Simulation summary

Crystal & Symmetry & System & Theory & Remark & Result \\
\hline
hydroxylated monoclinic HfO$_2$(-111) with terminal and bridging OH densities of 2.3 and 2.3 nm⁻² respectively & - & band of the bend of CH bonded to two C (the 6th highest in wavenumber of 9 such; 3 modes per cell) at the reacting site after the step OH* + aniline → NHPh* + H2O, supercell cross-section 1.3 nm² & PBEsol & such values missed their lab check in r2SCAN+rVV10; the product may have lower forms & intensity-weighted average harmonic wavenumber 968 cm^-1 \\
cubic Y$_2$O$_3$ & Ia-3, No. 206 & Si incorporated on the Y sublattice (Si$_\text{Y}$), charge +1, C2 symmetry, local vibrational mode: the 2nd highest of 4 & r²SCAN & its lab check passed, but had no case like this & harmonic frequency 772 cm^-1; harmonic vibrational frequency with silicon-30 substituted for the defect's silicon-28 atom 765 cm^-1 \\
amorphous Si2N2O with 1.7 NH2, 3.4 OH and 3.4 NH per nm² & - & band of the N-H stretch of hydrogen-bonded NH bonded to two Si (mixed with the O-H stretch of hydrogen-bonded OH bonded to Si; the higher in wavenumber of 2 such; one mode per cell), 1.2 nm² cell & r²SCAN+rVV10 & such values missed their lab check in r2SCAN+rVV10; one small patch, and a learned potential made the glass & harmonic vibrational frequency 3581 cm^-1; harmonic band position after H → D exchange 2615 cm^-1 \\
hydroxylated α-Al2O3(0001), with 15.3 bridging OH per nm² & - & band of the bend of OH bonded to two Al and Hf (the 2nd highest in wavenumber of 3 such; one mode per cell) at the reacting site after the step O-H* + Hf(MeCp)2Me(OMe) → O-Hf(MeCp)2(OMe)* + CH4, 1.4 nm² cell & PBEsol & such values missed their lab check in r2SCAN+rVV10; the product may have lower forms & harmonic vibrational frequency 1064 cm^-1 \\
gaseous SiOF⁻ & - & singlet, anion of: fluorooxosilicon & ωB97X-D3(BJ) & - & mode 1 harmonic frequency (3 modes sorted low to high) 346 cm^-1; mode 2 harmonic frequency (3 modes sorted low to high) 655 cm^-1; mode 3 harmonic frequency (3 modes sorted low to high) 1138 cm^-1 \\
wurtzite ZnO & P63mc & N on O's site, charge -1, C3v symmetry, local vibrational mode: the 3rd highest of 3, mostly of atoms other than the defect's N, in a phonon gap & PBEsol at r²SCAN's lattice & its lab check passed, but had no case like this & harmonic frequency 272 cm^-1 \\
Si-I & - & As-N pair (As$_\text{Si}$–N$_\text{i}$), charge 0, Cs symmetry, local vibrational mode: the 3rd highest of 3 & PBEsol at r²SCAN's lattice & - & harmonic vibrational frequency (64-site supercell, single k-point) 554 cm^-1 \\
alpha-Ge & - & Ga-P pair (Ga$_\text{Ge}$–P$_\text{Ge}$), at the measured lattice, charge 0, C3v symmetry, local vibrational mode: the highest of 2, 2-fold degenerate & r²SCAN & - & harmonic frequency 339 cm^-1; harmonic vibrational frequency (64-site supercell, single k-point) 342 cm^-1 \\
amorphous SiO2 with 4.1 OH per nm² & - & band of the antisymmetric deformation of CH3 bonded to Si (4 modes per cell) at the reacting site after the step O-H* + O-SiMe2(NMe2)* → (O)2SiMe2* + HNMe2 (earlier: SiMe2(NMe2)2 binds at O-H and loses NMe2 as HNMe2), 1.5 nm² cell & r²SCAN+rVV10 & such values missed their lab check in r2SCAN+rVV10; one small patch, and a learned potential made the glass; the product may have lower forms & intensity-weighted average harmonic wavenumber 1446 cm^-1; harmonic band position after H → D exchange 1042 cm^-1 \\
β-Si$_3$N$_4$ & - & Mg incorporated on the Si sublattice (Mg$_\text{Si}$), charge -1, Cs symmetry, local vibrational mode: the 3rd highest of 3, mostly of atoms other than the defect's Mg, in a phonon gap & PBEsol at r²SCAN's lattice & its lab check passed, but had no case like this; may lie within the host's longitudinal optical band & harmonic frequency 763 cm^-1 \\
HfSiO$_4$ & I4$_1$/amd, No. 141 & B-H pair (B$_\text{Si}$–H$_\text{i}$), charge 0, C1 symmetry, local vibrational mode: the 3rd highest of 4 & HSE06 at r²SCAN's lattice & its lab check passed, but had no case like this; may lie within the host's longitudinal optical band & harmonic frequency 1151 cm^-1 \\
MgO & Fm-3m, No. 225 & H-H pair (H$_\text{i}$–H$_\text{i}$), charge 0, C3v symmetry, local vibrational mode: the 3rd highest of 4, mainly a rattling of the whole H2 molecule, 2-fold degenerate & PBEsol at r²SCAN's lattice & the structure may be metastable in r2SCAN; the structure changed as it relaxed & harmonic vibrational frequency (78-site supercell, single k-point) 1174 cm^-1 \\